Simulation summary

formula  symmetry  case  theory  remark  result
Si: silicon with 2 Si removed, in charge state +1, structure b62cfa  -  -  Ours   (PBEsol)  -  energy from the start -1.27 eV
Rb3GdV2O8  P-3m1  -  DFT (r2SCAN)  the magnetic order is undecided  largest atomic moment 6.85 μB; magnetisation 0.33 T; lead of parallel spins over the best other order 0.0 meV per magnetic atom
PbTeO3  I4mm  (100) face  band alignment in G0W0 (on r²SCAN's bands)  -  ionisation energy by G0W0 5.90 eV; electron affinity by G0W0 at the most stable face 2.91 eV
RaBaPt  F-43m  -  r²SCAN+rVV10  -  volume 38.3 Å³/atom